compound, space group, system, method, result, measured
Hf4PtS8Se2, -, sheet, GGA-PBE, lattice constant a 3.666 Å; lattice constant b 31.00 Å; mean distance to the nearest neighbour 2.527 Å; height between the outermost atoms 3.317 Å; mean distance from Se to its 3 nearest neighbours 2.684 Å, -
InIr4Fe3, No. 47, -, GGA-PBEsol, lattice constant a 3.048 Å; lattice constant b 4.299 Å; lattice constant c 8.584 Å; density 15.52 g/cm³; mean distance to the nearest neighbour 2.576 Å; mean distance from Ir to its 8 nearest neighbours 2.634 Å, -
YSc2InN4, I4/mmm, "S substituting for N (next to 1 In, 4 Sc and 1 Y), 1 in 16", GGA-PBEsol, lattice constant a 4.674 Å; lattice constant c 9.344 Å; mean distance from the doped site to its 6 nearest neighbours 2.491 Å; change in volume per atom 2.871 %, -
BN, No. 187, -, rev-vdW-DF2, lattice constant a 2.512 Å; lattice constant c 6.522 Å; density 2.312 g/cm³; mean distance to the nearest neighbour 1.450 Å; mean spacing of the layers 3.261 Å, "a = 2.504, c = 6.661 Å (α, hexagonal); BN (cubic (β), F-43m): density = 3480 kg/m³"